- Co (cobalt) (space group No. 194), in shear on (11-20) along [0001], other stresses relaxed: DFT-PBEsol length of the most stretched Co–Co bond at 0% shear strain 2.440 Å, length of the most stretched Co–Co bond at 1.4% shear strain 2.454 Å, length of the most stretched Co–Co bond at 3.5% shear strain 2.477 Å, length of the most stretched Co–Co bond at 7% shear strain 2.520 Å, length of the most stretched Co–Co bond at 10.5% shear strain 2.569 Å